Calculated properties

Be2GeO4 (space group R-3) was studied in HSE06, where its calculated minimum vertical gap between the valence and conduction bands equals 6.25 eV, its calculated band gap with SOC equals 6.25 eV, its ρ_calc equals 3.90 g cm⁻³ and its signed distance to the hull of all other phases (positive above) equals -24 meV/atom. In the lab, it shows a density of 3.868 g/cm³ (R-3).

Within r2SCAN, the (011) surface of K2PbOTe (space group P-1) is found to have an E_vac − E_VBM of 3.56 eV.

Within r2SCAN, Ni2SnSb (space group P-6m2) is found to have a heat of formation of -0.26 eV per atom.

Within r2SCAN+rVV10, Rb2K4Mg3Si3Te6Se6 (space group C2) is found to have a heat of formation of -1.00 eV per atom.

Lu2Si2O7 (space group P41212) was studied in r2SCAN, where its bulk modulus equals 171 GPa.

Within B3LYP, Sr15Cu32MgO32 (space group P-4m2) is found to have a net magnetization of 0.00 μB/atom.

γ-sodium aluminate was studied in r2SCAN, where its volume equals 12.4 Å³ per atom.

Within HSE06, LiNb5O8 (space group P21/c) is found to have a calculated minimum vertical gap between the valence and conduction bands of 0.29 eV.

Within HSE06, Hf2ZrO6 (space group P21/c) is found to have a volume of 11.6 Å³ per atom.

Within r2SCAN+U, Sr2ScV2O9 (space group P21/m) is found to have a heat of formation of -2.93 eV per atom.

CuMn2AlO6 (space group P1) was studied in r2SCAN+U, where its maximum on-site magnetic moment equals 3.27 Bohr magnetons, its magnetic polarization J equals 0.24 T and its FM stabilisation energy against the most favourable competing order equals -27 meV per magnetic atom.

Ni11Fe2O14 (space group Pmma) was studied in HSE06, where its heat of formation equals -1.52 eV per atom.

Within a hydrogen-like model (on r2SCAN+rVV10's band mass), a La-on-Mg substitution in Mg4N2S (space group Pnma) (remark: a hydrogen-like estimate) is found to have a min(E_T − E_V, E_C − E_T) for the deepest defect level in HSE06 of 0.01 eV and a lanthanum donor binding energy below the conduction band edge with the HSE06 hybrid functional of 0.01 eV.

Er5TlGa2 (space group I4/mcm) was studied in r2SCAN, where its shear modulus μ equals 43 GPa and its E-modulus equals 105 GPa.

HfNTe (space group P4/nmm) was studied in revTPSS, where its ρ_calc equals 9.01 g cm⁻³ and its total DOS at the Fermi energy equals 0.47 per eV per atom.

PdAu3Re4N8 (space group P63/mmc) was studied in r2SCAN, where its shear modulus μ equals 121 GPa and its E-modulus equals 317 GPa.